First-principles data

In4 supported on 4H-SiC(0001) with one H bonded to every surface Si atom, unreacted with the surface
functional: r2SCAN+rVV10
remark: this method missed its lab check; a larger cell may hold a lower, longer shape
E_upright/heaped − E_flat: 0.41 eV

Mn_5 on hydroxylated monoclinic HfO2(-111), terminal OH density 2.3 nm⁻², bridging OH density 2.3 nm⁻², unreacted with the surface
functional: r2SCAN+rVV10
remark: this method missed its lab check; rests on an intact structure that is metastable against reacting with the surface
E_upright/heaped − E_flat: -0.24 eV